First-principles data

Formula; Symmetry; System; Theory; Remark; Result
silicon nitride; -; primary N recoil, β-Si3N4, 182-atom supercell, T = 0 K, single 17.2 eV recoil event, site not on a 3-fold axis, coordinated by 3 Si, initial velocity ≈3° from [-1010] and 55° from the vector to a bonded atom, N lying 4.1 Å along and 0.5 Å off the recoil line; r²SCAN; not checked against measurements; trajectory maximum of E_pot − E_pot(perfect crystal) 14.68 eV
silicon carbide; F-43m; primary C recoil, E_recoil = 20.6 eV, single run, T = 0 K, N = 184 atoms, CN = 4 (Si), PKA direction [0.17 -1 0.01], 48° off the PKA→Si bond vector, impact parameter b = 0.7 Å to C 4.3 Å ahead; r2SCAN molecular dynamics; -; excess potential energy over the defect-free crystal at t = 269.95 fs 14.19 eV
silicon; Fd-3m; primary Si recoil, individual trajectory, 144-atom cell, T = 0 K, struck atom bound to 4 Si atoms and given 10.9 eV of kinetic energy, directed about 3° from [-1-1-1] and 69° from the direction of a bonding partner, Si atom 4.0 Å forward along the recoil axis at a lateral offset of 2.0 Å; r2SCAN molecular dynamics; -; "excess potential energy over the defect-free crystal at t = 3.92 fs 0.57 eV; excess potential energy over the defect-free crystal at t = 5.26 fs 0.91 eV; excess potential energy over the defect-free crystal at t = 8 fs 1.61 eV; excess potential energy over the defect-free crystal at t = 10.84 fs 2.27 eV; excess potential energy over the defect-free crystal at t = 16.87 fs 3.37 eV; excess potential energy over the defect-free crystal at t = 25.13 fs 4.96 eV"
germanium; Fd-3m; primary Ge recoil, individual trajectory, 144-atom cell, T = 0 K, struck atom bound to 4 Ge atoms and given 11.9 eV of kinetic energy, directed about 3° from [111] and 3° from the direction of a bonding partner, Ge atom 2.5 Å forward along the recoil axis at a lateral offset of 0.1 Å; RPBE on r2SCAN geometries; not checked against measurements; trajectory maximum of E_pot − E_pot(perfect crystal) 8.18 eV
alumina; -; primary O recoil, corundum, PKA CN = 4 (Al), N = 190 atoms, T = 0 K, impulse ~3° off a ligand→PKA vector and 45° off a PKA→ligand vector, polar angle 60° from c, impact parameter b = 1.0 Å for the O atom 4.5 Å ahead, one MD run with E_PKA = 35.7 eV; RPBE on r2SCAN geometries; not checked against measurements; trajectory maximum of E_pot − E_pot(perfect crystal) 25.06 eV
magnesium oxide; Fm-3m; primary Mg recoil, PKA coordinated by 6 O, 184-atom supercell, 0 K, recoil direction [-0.1 0.11 -1], 8° from the direction to a bonded neighbor, impact parameter 0.3 Å with the O atom 2.1 Å ahead, single trajectory, PKA energy 97.2 eV; HSE06 on r2SCAN geometries; not checked against measurements; trajectory maximum of E_pot − E_pot(perfect crystal) 66.36 eV
SiGe; F-43m; primary Ge recoil, PKA coordinated by 4 Si, 144-atom supercell, 0 K, recoil direction [0.32 -0.48 1], 26° from the direction to a bonded neighbor, impact parameter 1.1 Å with the Si atom 2.2 Å ahead, single trajectory, PKA energy 17.2 eV; PBEsol on r2SCAN geometries; not checked against measurements; trajectory maximum of E_pot − E_pot(perfect crystal) 12.43 eV
Si2N2O; -; recoiling O atom, sinoite structure, axes c < b < a, bonded to 2 Si, 200-atom cell at 0 K, kicked along [-0.25 0.08 -1], 75° from pointing at a bonded neighbour, on a line that passes 0.5 Å from the Si atom 4.8 Å ahead, one trajectory after a recoil of 10.9 eV; PBEsol on r2SCAN geometries; not checked against measurements; trajectory maximum of E_pot − E_pot(perfect crystal) 8.42 eV
carbon; Fd-3m; primary C recoil, individual trajectory, 184-atom cell, T = 0 K, struck atom bound to 4 C atoms and given 32.6 eV of kinetic energy, directed about 3° from [-1-1-1] and 69° from the direction of a bonding partner, C atom 4.6 Å forward along the recoil axis at a lateral offset of 0.2 Å; r2SCAN molecular dynamics; -; "excess potential energy over the defect-free crystal at t = 25.31 fs 27.68 eV; excess potential energy over the defect-free crystal at t = 36.91 fs 25.99 eV; excess potential energy over the defect-free crystal at t = 53.29 fs 24.70 eV; excess potential energy over the defect-free crystal at t = 80.24 fs 23.65 eV; excess potential energy over the defect-free crystal at t = 120.02 fs 24.13 eV; excess potential energy over the defect-free crystal at t = 181.35 fs 22.35 eV"
silica; -; primary O recoil, α-quartz type, PKA coordinated by 2 Si, 180-atom supercell, 0 K, recoil direction [-0.02 0.02 0.01 -1], 43° from the direction to a bonded neighbor, impact parameter 1.1 Å with the Si atom 1.2 Å ahead, PKA energy 22.6 eV, single trajectory; r2SCAN molecular dynamics; -; "excess potential energy over the defect-free crystal at t = 2.73 fs 3.03 eV; excess potential energy over the defect-free crystal at t = 4.1 fs 5.51 eV; excess potential energy over the defect-free crystal at t = 5.55 fs 6.25 eV; excess potential energy over the defect-free crystal at t = 8.76 fs 6.21 eV; excess potential energy over the defect-free crystal at t = 12.19 fs 8.90 eV; excess potential energy over the defect-free crystal at t = 19.08 fs 11.96 eV"
gallium arsenide; F-43m; primary As recoil, PKA coordinated by 4 Ga, 144-atom supercell, 0 K, recoil direction [0.32 -0.48 1], 26° from the direction to a bonded neighbor, impact parameter 1.1 Å with the Ga atom 2.2 Å ahead, single trajectory, PKA energy 17.2 eV; PBEsol on r2SCAN geometries; not checked against measurements; trajectory maximum of E_pot − E_pot(perfect crystal) 12.36 eV
aluminum nitride; P6_3mc; primary N recoil, wurtzite, PKA bonded to 4 Al, 192-atom supercell at 0 K, recoil direction [-0.79 -0.21 1 -0.34], 40° from the direction to a bonded neighbor, impact parameter 1.2 Å with the Al atom 1.5 Å ahead, single trajectory at a PKA energy of 29.7 eV; r2SCAN molecular dynamics; -; excess potential energy over the defect-free crystal at t = 294.86 fs 15.23 eV
HfO2; -; recoiling O atom, monoclinic baddeleyite structure, axes a < b < c, β = 99°, bonded to 4 Hf, 192-atom cell at 0 K, kicked along [0.99 -1 -0.94], 71° from pointing at a bonded neighbour, on a line that passes 0.1 Å from the O atom 3.6 Å ahead, one trajectory after a recoil of 14.3 eV; PBEsol on r2SCAN geometries; "not checked against measurements; may be off, as a trajectory didn't conserve energy well"; trajectory maximum of E_pot − E_pot(perfect crystal) 10.86 eV